| Crystal | Space group | Case | Functional | Remark | Result |
|---|---|---|---|---|---|
| SiO₂ on (001)-oriented Si₀.₇₅Ge₀.₂₅ strained to match the silicon lattice | - | Ge atom (bonded to 4 Si at 2.41 to 2.66 Å; 2.4 Å from the defect's centre; 2.3 Å into the Si0.75Ge0.25 from the interface) at a Ge vacancy (charge 0; 0.5 Å into the Si0.75Ge0.25 from the interface) in a stack | PBEsol ΔSCF on HSE06 geometries | atoms' shifts narrowly missed their lab check; one small model of the interface; the alloy is an ordered stand-in; atoms move off their sites | core-level Ge 2p binding-energy shift (relative to the mean line inside the Si0.75Ge0.25 without the defect) -0.03 eV; initial-state part of the Ge 2p shift (relative to the mean line inside the Si0.75Ge0.25 without the defect) 0.02 eV; final-state (screening) part of the Ge 2p shift (relative to the mean line inside the Si0.75Ge0.25 without the defect) -0.05 eV |
| amorphous 3:1:1 indium-gallium-zinc oxide | - | In atom (bonded to 5 O; 2.74 Å from the defect) at interstitial H (charge +1; as a hydroxyl; nearest metals In at 2.5 Å, Ga at 2.6 Å, In at 2.7 Å, In at 2.7 Å and In at 2.8 Å) | r2SCAN meta-GGA | such values missed their lab check, which had only other elements; a learned potential made the glass | quadrupole coupling C_Q of ¹¹⁵In 178 MHz; field-gradient asymmetry η 0.77 |
| amorphous 3:2:1 indium-gallium-zinc oxide | - | O atom (bonded to 1 In, 2 Ga and 1 Zn; 3.57 Å from the defect) at an O vacancy holding one H (charge -1; as H on metal; the missing O was bonded to 2 In and 2 Ga; nearest metals Ga at 2.0 Å, In at 2.1 Å, In at 2.2 Å, Ga at 2.2 Å and In at 3.5 Å) | HSE06 on r2SCAN geometries | such values missed their lab check; a learned potential made the glass; metals trap two of the electrons, and in HSE06 such forms are almost never as stable as charge +1 | quadrupole coupling C_Q of ¹⁷O 4.70 MHz |
| monoclinic β polymorph of Ga₂O₃ (C2/m) with O-site F doping (site fraction 5.56%, dopant density 3.2×10²¹/cm³) | - | ordered neutral dopants, 3 Ga neighbors (1 tetrahedral), undoped-host lattice (r2SCAN), site sym. m, w/o SOC | HSE06 on r2SCAN geometries | this method missed its lab check; another form is close in energy, and other methods may prefer it | optical effective mass along a (undoped host with as many electrons in rigid bands) 0.591 m_e; optical effective mass along b (undoped host with as many electrons in rigid bands) 0.556 m_e; optical effective mass normal to a and b (undoped host with as many electrons in rigid bands) 0.546 m_e |
| cubic In₂O₃ | - | Be_In defect, C2 In site, q = -1, off-center Be after relaxation | r2SCAN meta-GGA | - | distance from Be to O (the 4th nearest O among the neighbors of Be and of its starting site) 2.91 Å; stretching force constant between Be and O (the 4th nearest O among the neighbors of Be and of its starting site) -1.1 eV/Å²; distance from Be to O (the 5th nearest O among the neighbors of Be and of its starting site) 2.96 Å; stretching force constant between Be and O (the 5th nearest O among the neighbors of Be and of its starting site) -1.0 eV/Å²; distance from Be to O (the 6th nearest O among the neighbors of Be and of its starting site) 3.14 Å; stretching force constant between Be and O (the 6th nearest O among the neighbors of Be and of its starting site) -1.0 eV/Å² |
| gaseous Mo(O2CH)3 | - | name: tris(formato)molybdenum | ωB97X-D3(BJ) | - | Mo-O distance (center to ligand) 2.141 Å; smallest O-Mo-O angle 61 degrees; largest O-Mo-O angle 163 degrees |
| the gas-phase dissociation Ru(Me-amd)2(CO)⁺ → Ru(Me-amd)2 + CO⁺ | - | Me-amd: N,N'-dimethylacetamidinato | ωB97M-V//ωB97X-D3(BJ) | not checked against measurements | dissociation energy at 0 K 9.24 eV |
| pseudomorphic V on bare TiC(100) | - | 2 monolayers | r2SCAN+rVV10 | - | work function 3.65 eV; shortest distance from the first layer to substrate C 1.97 Å; Bader charge per atom of the first layer 0.36 e; magnitude of the top layer's Hirshfeld spin moment per atom 1.84 μB; top layer's d-band centre relative to the Fermi level 0.92 eV |
| amorphous TiO₂ surface bearing 4.1 OH groups per nm² | - | reaction O-H* + MoCl5 → O-MoCl4* + HCl at a full inhibitor layer of (dimethylamino)trimethylsilane (bound by SiMe3(NMe2) + H* → SiC3H9* + C2H7N; 3.4 per nm²), less one molecule per cell,, at a gas pressure of 10 Pa, in a 1.46 nm² simulation cell | transition-state theory on rev-vdW-DF2//r2SCAN+rVV10 | not checked against measurements; one patch of a glass that a learned potential made; with estimated vibrations | log10 of the net rate per site in s⁻¹, ignoring competing reactions (250 °C) -2.3; log10 of the net rate per site in s⁻¹, ignoring competing reactions (400 °C) -2.1; log10 of the net rate per site in s⁻¹, ignoring competing reactions (550 °C) -2.0 |
| thermal ALD of NbSi₂ on Si-terminated NbSi₂(101̄2) using NbI₅, SiH₄ and H₂ in sequence | - | doses: 10 Pa for 2 s then 100 Pa for 10 s then 100 Pa for 10 s, with 5 s purges | a mean-field microkinetic model on RPBE//rev-vdW-DF2 (worse than guessing on published processes) | this model missed its lab check; saturation is unsure, as dense layers rebuild the surface; etching; that may be false, as this functional puts deposition too far uphill; the amount may depend on the film's assumed reach | net Nb growth per cycle (100 °C) -2.7 atoms/nm²; net Si growth per cycle (100 °C) -5.4 atoms/nm²; net Nb growth per cycle (200 °C) -5.0 atoms/nm²; net Si growth per cycle (200 °C) -10 atoms/nm²; net Nb growth per cycle (300 °C) -5.0 atoms/nm²; net Si growth per cycle (300 °C) -10 atoms/nm² |
| S at the coincidence interface of Rh(111) with O-terminated α-quartz SiO2(0001) | - | one solute atom per 0.81 nm², matched at 13:4 surface cells, rotated by 13.9°, SiO2 strained by -1.5% and -1.5% | DFT (PBEsol) | not checked against measurements; an idealized interface, with no sites tried inside the SiO2 | segregation energy from a substitutional site in bulk Rh (negative if bound) (most stable site) -1.97 eV |
| reaction Co(Me-amd)2(g) + 2 SiH4(g) → CoSi2(s) + 2 CH3NC(CH3)NCH2(g) + 5 H2(g) | - | Me-amd: N,N'-dimethylacetamidinate | optB88-vdW//rev-vdW-DF2 | this method missed its lab check, putting depositions too far uphill | electronic reaction energy 0.22 eV; reaction free energy with each gas at 1 bar (200 °C) -2.36 eV; reaction free energy with each gas at 1 bar (300 °C) -2.80 eV; reaction free energy with each gas at 1 bar (400 °C) -3.26 eV |
| InGaZnO₄ | P2/m | Mg_Zn-Zn_Ga complex, Ga and Zn ordered in rows, charge 0, spin 1/2, about C1 symmetry, nucleus: Zn with 4 O at 1.94 to 1.99 Å, part of the defect, 2.54 Å from the atom with the most spin | r2SCAN on HSE06 geometries | - | quadrupole coupling eQVzz/h of ⁶⁷Zn 6.96 MHz; net spin on the atom (in its Voronoi cell) 0.024 electrons |
| gas-phase ion-pair formation e⁻ + HCl → Cl⁻ + H⁺ + e⁻ | - | - | r2SCAN-D4//ωB97X-D3(BJ) | not checked against measurements | thermochemical threshold energy at 0 K 14.39 eV |
| the reaction CpH* → (Cp)* + H* on N-terminated ε-TaN(10-11) | - | - | harmonic transition-state theory on rev-vdW-DF2 | this method missed its lab check on barriers | log10 of the forward rate constant in s⁻¹ (200 °C) 0.7; log10 of the forward rate constant in s⁻¹ (300 °C) 3.1; log10 of the forward rate constant in s⁻¹ (400 °C) 4.7; log10 of the backward rate constant in s⁻¹ (300 °C, per site at unit coverages) -3.6; log10 of the reaction probability per collision from the gas (300 °C) 0.0 |
| (101̄0)-oriented 180° domain wall in AlN with the wurtzite structure | - | IDB* (zigzag) inversion domain wall, biaxial strain +4% normal to the polar axis | r2SCAN meta-GGA | not checked against measurements | wall energy 200 mJ/m²; barrier for the whole wall to move one step 346.9 mJ/m²; change in polarization across the wall 232.7 μC/cm² |